r²SCAN gives tetragonal NbW2Pd3 (space group P4/mmm) a ΔH_f of 0.0 eV/atom. LAK predicts that A15 V3Ir (space group Pm-3n) has a density of electronic states g(E) within roughly 0.2 eV on either side of the Fermi level of 0.440 states/eV per atom. GGA-PBEsol predicts that tetragonal Li2RaSiS4 (space group I-42m) has a lowest q = 0 optical phonon frequency ν_opt (minus sign if imaginary) of 79.59 cm-1, a direction-averaged optical dielectric constant of 4.719, a mean long-wavelength refractive index of 2.172 and a Δn (n_e − n_o) of 0.021. TM predicts that V3WSi2 (space group Fmm2) (on the lattice of Ta3WSi2) has a density of electronic states g(E) within roughly 0.2 eV on either side of the Fermi level of 1.097 states/eV per atom. GGA-PBEsol predicts that rhombohedral Sn4Se3Te (space group R-3m) (in the unit cell of Pb4Se3Te) has a lowest q = 0 optical phonon frequency ν_opt (minus sign if imaginary) of -54.61 cm-1. LDA+U predicts that SrGdO4 (space group Cm) (remark: doubtful: the cells may be in different spin or electronic states, so their differences needn't come from the stated change) has a net magnetization of 1.0 μB per atom. EAM (force field) predicts that tetragonal NiPtCu8 (space group P4/m) (+1.6% (001) biaxial strain) has a lowest q = 0 optical phonon frequency ν_opt (minus sign if imaginary) of 103.7 cm-1. r²SCAN predicts that cubic SrPdF6 (space group Fm-3m) (+1% (001) biaxial strain) (remark: without LO-TO splitting) has a highest Γ-point phonon frequency of 611 cm-1. GGA-PBEsol predicts that tetragonal MgCdS2 (space group P4/mmm) (in the unit cell of MgCdSe2) has a lowest q = 0 optical phonon frequency ν_opt (minus sign if imaginary) of 63.23 cm-1. SevenNet-0 (machine-learned potential) gives tetragonal Mn2Fe2Ni (space group I4mm) (+1% strain along the [001] axis, no transverse cell relaxation) a lowest q = 0 optical phonon frequency ν_opt (minus sign if imaginary) of 123.4 cm-1. HSE predicts that orthorhombic Ta2WSi6 (space group C222) (remark: without LO-TO splitting) has a highest Γ-point phonon frequency of 441 cm-1. r²SCAN predicts that rhombohedral RbCl (rubidium chloride) (space group R3m) has a ΔH_f of -2.2 eV/atom. As measured, RbCl (B1, Fm-3m) has a formation enthalpy of -435.4 kJ/mol (298.15 K). SevenNet-0 (machine-learned potential) gives VMoGe4 (space group C2/m) a Hill shear modulus of 44.96 GPa, an E_Hill of 122.5 GPa, a ν_H of 0.363, a longitudinal wave speed c_L in a polycrystal of 5.121 km/s, a transverse acoustic velocity v_T in polycrystalline form of 2.377 km/s and a Debye temperature Θ_D from the average sound velocity of 321.7 K. TPSS predicts that tetrataenite (NiFe) (+1.5% [100] uniaxial strain) has a density of electronic states g(E) within roughly 0.2 eV on either side of the Fermi level of 0.615 states/eV per atom, a spin polarization ratio near the Fermi energy of -47.11 %, a highest spin magnetic moment among all atomic sites of 2.642 Bohr magnetons, a strain energy E_s of 2.319 meV per atom and a uniaxial normal stress (compression negative) of 4.724 GPa. In the lab, unstrained Fe0.5Ni0.5 (alloy, Fm-3m) shows an ordered moment of 2.54 μB (single crystal, for Fe, 300 K, disordered, neutron scattering). r²SCAN predicts that AuAlS2 (space group I4/mcm) has a density of electronic states g(E) within roughly 0.2 eV on either side of the Fermi level of 0.145 states/eV per atom. GLLB-SC gives monoclinic MgV2O6 (magnesium metavanadate) (space group C2/m) (-2.4% (010) biaxial strain) a theoretical electronic band gap of 4.5 eV.